First-principles data

formula; system; theory; remark; association energy for (Va_Hf–H_i)⁻ from Va_Hf²⁻ + H_i⁺ (> 0 is attractive) [eV]
ferroelectric orthorhombic hafnia; pair made of a vacant Hf site and H at an interstitial site; PBE0; v_Hf can rearrange into a lower defect; 1.89